rev-vdW-DF2 predicts that the band of the symmetric Ge-H stretch of GeH3 bonded to Ge (one mode per cell) at the reacting site before the step GeH3* → GeH* + H2(g) (at the two atoms of one dimer (Ge-GeH3 and Ge-H)) on otherwise H-covered Si(001)-2×1 (2.4 nm² cell) has an average interatomic distance in the bonds that stretch of 1.541 Å.
DFT-PBEsol predicts that the band of the Hf-O stretch of OH bonded to Hf (mixed with the bend of OH bonded to Hf; the 2nd highest in wavenumber of 3 such; one mode per cell) at the reacting site before the step Hf-O-H* + SiCl4 → Hf-O-SiCl3* + HCl (earlier: HfCl4 binds at O-H and loses Cl as HCl, then H2O replaces the grafted group's Cl with OH, releasing HCl (three times)) on OH-terminated α-cristobalite SiO2(101) with 4.9 single Si-OH groups per nm² (1.6 nm² cell) has an average interatomic distance in the bonds that stretch of 1.989 Å.
r²SCAN+rVV10 gives the band of the Mo-C stretch of C bonded to Mo and O (the higher in wavenumber of 2 such; one mode per cell) at the reacting site after the step Mo(CO)6 → Mo(CO)5* + CO on β-Si3N4(0001) with 6.0 NH2 and 6.0 NH per nm² (1.5 nm² cell) (remark: the product may have lower forms) an average interatomic distance in the bonds that stretch of 1.975 Å, a Cartesian force constant of the bonded pair projected onto the bond axis of 12.7 eV/Å² and a proportion of the band due to the named motion of 80 %.